## KZr2V3O12 [R-3c]
r²SCAN results
enthalpy of formation: -2.96 eV atom⁻¹